We ran DFT (r2SCAN) on HfSi2GeO8 (P-1) and found that its m_e* is 0.51 mₑ.